DFT results

[r²SCAN+rVV10] Cu₂HgRuSe₄ (P2/m): density = 8.18 g/cm³, energy above competing phases = 157 meV/atom, cohesive energy = 3.48 eV/atom, states at Fermi level = 0.26 per eV per atom
[r²SCAN] Li7O3 (P-3m1): density = 1.73 g/cm³, energy above competing phases = 12 meV/atom, cohesive energy = 3.73 eV/atom, states at Fermi level = 0.05 per eV per atom
[r²SCAN] CaMn₃Pt₂ (P6/mmm): density = 8.82 g/cm³, energy above competing phases = 80 meV/atom, cohesive energy = 4.44 eV/atom, states at Fermi level = 0.26 per eV per atom
[r²SCAN] ZrMnAs₂ (P3̄m1): density = 5.57 g/cm³, energy above competing phases = 185 meV/atom, cohesive energy = 4.37 eV/atom, states at Fermi level = 0.35 per eV per atom
[r²SCAN] Rh₂S₃ (R3̄): density = 5.77 g/cm³, energy above competing phases = 73 meV/atom, cohesive energy = 4.48 eV/atom; vs observed: Rh2S3 (Pbcn): density = 6.4 g/cm³ (298 K), cohesive energy = 4.61 eV per atom
[r²SCAN] ReMn (Pmc2₁): density = 14.12 g/cm³, energy above competing phases = 43 meV/atom, cohesive energy = 5.37 eV/atom, states at Fermi level = 0.49 per eV per atom
[r²SCAN] Na2MgPb (P4/nmm): density = 4.55 g/cm³, energy above competing phases = 18 meV/atom, cohesive energy = 1.91 eV/atom, states at Fermi level = 0.03 per eV per atom
[r²SCAN] Ti2Zn3Si (Pmc21): density = 6.11 g/cm³, energy above competing phases = 59 meV/atom, cohesive energy = 3.45 eV/atom, states at Fermi level = 0.35 per eV per atom
[r²SCAN] Sn₆Ge (P1̄): density = 5.57 g/cm³, energy above competing phases = 17 meV/atom, cohesive energy = 3.33 eV/atom, states at Fermi level = 0.01 per eV per atom
[r²SCAN+rVV10] BiTi₂O₆ (P1̄): density = 6.03 g/cm³, energy above competing phases = 22 meV/atom, cohesive energy = 5.91 eV/atom
[r²SCAN+rVV10] CuBiSb₂ (P3̄m1): density = 8.46 g/cm³, energy above competing phases = 134 meV/atom, cohesive energy = 2.94 eV/atom, states at Fermi level = 0.43 per eV per atom
[r²SCAN+U] HfV(BO₃)₂ (R3̄): density = 5.71 g/cm³, energy above competing phases = -5 meV/atom
[r²SCAN] Na₃Ni₂O₆ (C2/m): density = 4.21 g/cm³, energy above competing phases = 144 meV/atom, cohesive energy = 3.82 eV/atom, states at Fermi level = 0.41 per eV per atom
[r²SCAN+U+rVV10] Zn₃VO₅ (P1̄): density = 5.15 g/cm³, energy above competing phases = 70 meV/atom
[r²SCAN] InNb₂N₃ (P6̄m2), without spin polarization: density = 7.38 g/cm³, cohesive energy = 5.69 eV/atom, states at Fermi level = 0.658 per eV per atom
[r²SCAN] Nd₂Tb₄O₈(O₂) (C2/m): density = 8.00 g/cm³, energy above competing phases = 88 meV/atom